Simulation summary

initially bare α-quartz SiO2(0001), closed by siloxane bridges, after replacing 2.8 O per nm² by S, A = 1.44 nm² per surface cell by r2SCAN+rVV10 (remark: from a provisional projection) -> arithmetic mean of the S-Si ICOHP over added S atoms bonded to 2 Si -7.14 eV, ICOBI bond index of the S–Si bonds, averaged over added S with Si coordination number 2 0.91